Computed values

As-for-Si substitution at the C49-TiSi$_2$(021)//Si(110) interface (1.19 x 10^14 cm^-2) was studied in HSE (remark: the contact is strongly strained; the reference site may not be converged; an idealized interface; the same calculation in r2SCAN failed its lab check), where its segregation energy (from the interior of Si) equals -1.21 eV, its segregation energy (from the interior of C49-TiSi2) equals -0.94 eV and its partition energy (inside C49-TiSi2 less inside Si) equals -0.27 eV.

NbC(001) with a CuPd(110) overlayer was studied in r²SCAN+rVV10, where its work of separation equals 2.73 J/m², its work of adhesion (at most twice the metal's surface energy) equals 2.73 J/m², its contact angle equals 67 degrees and its spacing equals 2.19 Å.

F-43m ZnTe(100) on I-42d ZnSnSb2(100), fit 3 was studied in r²SCAN+rVV10 with HSE06 band edges (remark: not checked against measurements), where its valence offset (film less substrate) equals -0.53 eV and its conduction offset (film less substrate) equals 1.15 eV.

Within r²SCAN+rVV10, Pm-3m YbIn(110) on C2/m TaAs2(100) is found to have a work of separation of 2.15 J/m², a shortest distance across of 2.66 Å and a contact potential of -1.39 eV.

Within r²SCAN with HSE06 band edges, a PdSn contact to InGaP$_2$(001) (remark: this method failed its lab check) is found to have an electron barrier of 0.96 eV and a hole barrier of 0.77 eV.

Within r²SCAN+rVV10, ZrIr$_3$(100) on top of SrSnO$_3$(010) is found to have a shortest distance across of 2.08 Å and an interface dipole of 0.56 eV.

Within r²SCAN+rVV10, P63mc CdS(10-10) on P-1 Fe3Al2Si3(001) is found to have a work of separation of 1.41 J/m², a shortest distance across of 2.27 Å and an interface dipole of 0.21 eV.

a NiP$_3$ contact to AlGaN$_2$(0001) was studied in r²SCAN, where its interface energy equals 1.58 J/m².

SrAg$_5$(0001) on top of Al$_6$Ge$_5$(10$\bar{1}$1) was studied in r²SCAN+rVV10, where its shortest distance across equals 2.57 Å.

Within r²SCAN, a-HfSiO$_4$ covered by Ru$_3$Zr (remark: a learned potential made the glass) is found to have a work function of the parted electrode of 3.719 eV and a unrelaxed work of separation of 1.909 J/m².

Within dielectric-dependent PBE0, a-Si$_{0.9}$La$_{0.1}$O$_{1.42}$N$_{0.35}$ on a GaAs substrate (remark: a learned potential made the glass; this method failed its lab check) is found to have a theoretical insulator gap of 6.970 eV.

Within r²SCAN, a ScSi contact to AlSb(110) is found to have an interface energy of 0.74 J/m².